AgInSe3Zn(010) (Cm), 4.1 Å thick film / hybrid DFT (HSE06) / mean NN distance 2.452 Å / film thickness t from the outermost nuclear positions 2.735 Å / minimum nearest-neighbour distance 2.385 Å
GaGe3Ti2, thin (010)-oriented layer, ~11 Å thick, indexed on the ordered crystal's axes, outermost Ti replaced by Zr / hybrid DFT (HSE06) / calculated energy band gap 0.00 eV
Br3Y (R-3), ultrathin sheet, 3 ML / rVV10 / conduction band minimum below the vacuum level 3.71 eV
HfZr2TiN4 (I-4m2), neutral Hf-on-Ti antisite, 32-atom cell / DFT (r2SCAN) / mean outward relaxation of the nearest neighbours around the defect 0.002 Å / maximum host-atom displacement Δr_max 0.030 Å
filled skutterudite Ge12Pt4Sr, Au_Pt center, 25% Au-doped / DFT (r2SCAN) / cell parameter a 8.717 Å / ⟨d⟩ from the doped site to its 6 NNs 2.595 Å / lattice volume change on a per-atom basis 1.186 %
O11SrTa4 (P6322), Mg_Ta center (site 2 of 2), 1/8 substitution / DFT (PBEsol) / cell parameter a 6.254 Å / lattice parameter c 12.44 Å / ⟨d⟩ from the doped site to its 6 NNs 2.051 Å / lattice volume change on a per-atom basis 0.533 %
AsIn4PSb2 (Amm2) / OFR2 / cell volume per atom 30.4 A^3/atom
S4SiTl4 (Cc), Hg_Tl center (site 1 of 4), 1/16 substitution / rMS-RPBEl (remark: doubtful: it includes the strain energy of another functional's geometry) / substitutional energy 1.29 eV
CNb2 (Pbcn), Ta_Nb center, 1/16 substitution / r2SCAN+SOC / density of electronic states g(E) within roughly 0.4 eV on either side of the Fermi level 0.465 states/eV per atom
CCr2Pd2, thin (10-11)-oriented layer, ~7 Å thick, indexed on the ordered crystal's axes, outermost Cr replaced by Mn / DFT (PBEsol) (remark: doubtful) / density of electronic states g(E) within roughly 0.2 eV on either side of the Fermi level 0.865 states/eV per atom / DOS spin polarization near E_F 0.17 % / maximum site-projected spin moment 2.639 Bohr magnetons
Cu3SbTe4 (Pmn21), (110) surface, 11.1 Å film / DFT (PBEsol) / surface energy per unit area 0.33 J m⁻²
AlMo4Nb2Ti(10-10) (R-3m), 5.2 Å thick film / DFT (PBEsol) / calculated energy band gap 0.00 eV
Br4KOOs, Ba_K center in a sheet, 1/4 substitution / optB86b-vdW (remark: doubtful) / workfunction 6.34 eV
Ca2Cu3O5 (Cmmm) / r2SCAN+D3(BJ) / density of electronic states g(E) within roughly 0.4 eV on either side of the Fermi level 0.245 states/eV per atom
rock salt AsIn / DFT (PBEsol) / density of electronic states g(E) within roughly 0.4 eV on either side of the Fermi level 0.522 states/eV per atom
HfZr2Cr2N5 (C2/m), (001) surface, 9.8 Å film / DFT (PBEsol) / workfunction 2.42 eV
BaMnP2Se8(11-20) (P-3), 9.1 Å thick film / WC / conduction band minimum below the vacuum level 5.14 eV
As2Te3, Cl_Te center (3-fold site) in a sheet, 4.76% Cl-doped / hybrid DFT (HSE06) (remark: doubtful) / workfunction 4.32 eV
stannite CdCu2SiTe4, Se_Te center, 1/16 substitution / DD-RSH-CAM+SOC / calculated largest gap near E_F 1.161 eV / calculated gap between the highest occupied and lowest unoccupied levels 1.161 eV
BiCa2F (P21/c) / hybrid DFT (HSE06) / cell volume per atom 26.5 A^3/atom
LaNiO4Sr (I4mm), Sn_Ni center, 1/5 substitution / DFT (r2SCAN) / cell parameter a 3.851 Å / lattice parameter c 12.60 Å / ⟨d⟩ from the doped site to its 6 NNs 2.026 Å / lattice volume change on a per-atom basis 3.397 %
Ca4NSn2 (I41/amd), P_N center, 1/4 substitution / DFT (r2SCAN) / cell parameter a 4.985 Å / lattice parameter c 29.16 Å / ⟨d⟩ from the doped site to its 6 NNs 2.667 Å / lattice volume change on a per-atom basis 5.411 %
HfS4Sn (C2/c) / rVV10 (remark: without LO-TO splitting) / top zone-centre optical mode 319 cm^-1
CaMg4Sn3 (P4/mmm), V_Mg (q = 0) center, 32-atom supercell, referenced to the pure elements / DFT (r2SCAN) / energy of formation 0.72 eV